First-principles data

Formula	Symmetry	Case	Method	Remark	E_vac − E_VBM [eV]
WMg2O5(0 1 0)	Cmcm, no. 63	2 O termination above 2 Mg, from the bulk band edges	DFT-HSE06	-	8.21
Sr3Te2Se(10-10)	P-3m1, no. 164	Sr (out of SrTe) termination above Te (out of SrTe) and SrSe, from the bulk band edges	DFT-HSE06	-	3.20
CaZnFeAs2O10(0 0 1)	P-1, no. 2	a half layer of CaO2 termination above As, from the bulk band edges	r²SCAN+U	-	6.60
Ti2ZnSrO6(1 1 0)	C2/c, no. 15	O termination above Sr, from the bulk band edges	DFT-HSE06	-	7.02
CdZnS2	Pmc21	(010) surface, ending in S over Zn, from the bulk band edges	DFT-HSE06	-	6.85
ordered Cd0.875Zn0.125Te(1 1 0)	F-43m, no. 216	Te termination above Cd4Te2, from the bulk band edges	r²SCAN+rVV10	-	5.49
BaCuO4(0 1 1)	P-1, no. 2	BaO termination above O, from the bulk band edges	DFT-HSE06	-	5.58
AgPb4O4Cl	P4/n	(110) surface, ending in Pb over O, from the bulk band edges	DFT-HSE06	-	5.17
Ti2KH2F11(1 0 0)	P-1, no. 2	2 F termination above F, from the bulk band edges	DFT-HSE06	-	11.50
BaZrO3	I4/mcm	(110) surface, ending in ZrO2 over BaO, from the bulk band edges	DFT-HSE06	-	6.30
double perovskite NbCrSr2O6(1 1 0)	-	a half layer of O termination above Sr2CrNbO2, from the bulk band edges	r²SCAN+U	-	5.70
AgBaSb(10-11)	P63/mmc, no. 194	a half layer of Ba termination above Ag, from the bulk band edges	DFT-HSE06	-	2.47
rock salt calcium telluride(1 0 0)	Fm-3m, no. 225	CaTe termination above CaTe, from the bulk band edges	r²SCAN+rVV10	-	4.83
VTiLa2N5(1 0 0)	Cmc21, no. 36	VTiLa2N5 termination above VTiLa2N5, from the bulk band edges	DFT-r2SCAN	-	3.40
LiNbO2 (lithium niobite)	R3m, no. 160	(01-111) slab, O termination above Nb, from the bulk band edges	DFT-r2SCAN	-	3.27
β-tantalum oxynitride(1 1 -1)	P21/c, no. 14	O termination above N, from the bulk band edges	DFT-HSE06	-	7.34
vacancy-ordered double perovskite Cs2TeCl6	Fm-3m	(111) surface, ending in CsCl3 over Te, from the bulk band edges	DFT-HSE06	-	6.46
C4H8CuN4O8	C2/c	(100) surface, ending in H2O3 over N and O, from the bulk band edges	r²SCAN+rVV10	-	6.75
ordered Cu2Hg0.6Zn0.4SnS4(1 1 -4)	C2, no. 5	Hg3Zn2Sn5S10 termination above Cu10S10, from the bulk band edges	DFT-r2SCAN	-	5.20
CuInGeSe4	I-4	(100) surface, ending in half a plane of Se over half a plane of Se and CuInGe, from the bulk band edges	DFT-HSE06	-	6.38
Bi3AsS6(0 0 1)	P21/m, no. 11	S termination above Bi and S, from the bulk band edges	r²SCAN+rVV10	-	5.51
CuV2O6	P-1	(101) surface, ending in O over 2 O, from the bulk band edges	DFT-HSE06	-	8.52
K2NdP2S7	P21/c	(10-3) surface, ending in half a plane of S over half a plane of K4S8, half a plane of S and P, from the bulk band edges	DFT-HSE06	4f levels left out	6.15
GaVO4 (gallium vanadate)	C2/m, no. 12	(2 0 -1) slab, O termination above V and O, from the bulk band edges	DFT-HSE06	-	7.55
CrSiTe3 (chromium silicon telluride)	R-3, no. 148	(0001) slab, 3 Te termination above Si, from the bulk band edges	DFT-HSE06	-	5.43
Ag2CdSiTe2Se2	Fmm2	(113) surface, ending in Ag over Se, from the bulk band edges	r²SCAN+rVV10	-	5.18
K2Sn2O3	I213	(211) surface, ending in KSn (out of KSnO) over 2 O, from the bulk band edges	DFT-HSE06	-	3.55
CdGeAsP	I212121	(110) surface, ending in As over CdGe, from the bulk band edges	DFT-r2SCAN	-	5.13
Sn6SiO8(1 0 0)	F-43m, no. 216	a half layer of Sn termination above 2 O, from the bulk band edges	DFT-HSE06	-	4.65
ZrBa5N4F2(0 1 0)	Amm2, no. 38	F termination above 2 Ba, from the bulk band edges	DFT-r2SCAN	The ionisation energy lies outside the usual range, so it may be wrong	1.51
PaRb2F7(0 0 1)	C2/c, no. 15	F termination above F and Rb, from the bulk band edges	DFT-r2SCAN	-	8.52
Cs3Au2Br11	P21/c	(010) surface, ending in Br over Cs, from the bulk band edges	r²SCAN+rVV10	-	6.26